Simulation summary

Within RPBE, a pseudomorphic Zn film on W(100) (remark: the same calculation in r2SCAN+rVV10 missed its lab check on wetting) is found to have a formation energy per atom of monolayer 1 relative to the unstrained bulk metal (negative = wetting) of -1.30 eV, a per-atom energy of added monolayer 2 with the unstrained bulk metal as zero of 0.09 eV, a per-atom energy of added monolayer 3 with the unstrained bulk metal as zero of 0.10 eV, an excess surface energy of the monolayer-covered substrate over the bare substrate, bulk-metal reference of -2.04 J m-2, a per-atom atomization energy of the first adsorbed monolayer, to free atoms and the bare substrate of 2.04 eV and an energy per atom for the first ML to go subsurface, under the outermost substrate layer of 2.45 eV.

Within r2SCAN on r2SCAN+rVV10 geometries, an O atom (bonded to 3 Co of the surface) of adsorbed atomic O on pristine Co(0001) (surface coverage 1.19 nm⁻²) is found to have a Bader atomic charge q(O) in the electronic ground state of -0.96 e, an O Bader charge (core-hole state, incl. hole charge) of -0.71 e, a ground-state spin moment localized on O of 0.19 Bohr magnetons, a m_spin at the O site (core hole present) of 0.10 Bohr magnetons and a change in adsorbate Bader electron population from the ground state to the core-hole state (overestimates electron transfer) of 0.74.

Within HSE06-D3(BJ)//r2SCAN+rVV10, the reaction Sn (adatom) + Ge (top layer) → Sn (top layer) + Ge (adatom) (an adatom's exchange into the top layer) on unpassivated, adsorbate-free Ge(001) surface, 2×1 (2.56 nm² slab cell) (remark: not checked against measurements; its electronic state is in doubt) is found to have an activation barrier of 0.64 eV and a barrier for the reverse reaction of 0.42 eV.

anatase TiO2 with 1 Zn for Ti and 2 Ta for Ti in 8 formula units (lowest arrangement found, stress-free, space group Cm, the ideal anatase cell's axes a ≤ b) was studied in LDA (remark: the same calculation in r2SCAN+rVV10 missed its lab check), where its soft-mode wavenumber along a equals 98 1/cm, its b-axis soft-mode frequency equals 137 1/cm, its soft-mode frequency along the c axis equals 286 1/cm, its fraction of the a-axis ionic permittivity due to the soft mode equals 0.28, its fractional soft-mode contribution to ε_ion along b equals 0.19 and its soft-mode fraction of the ionic dielectric tensor component ε_ion,cc equals 0.15.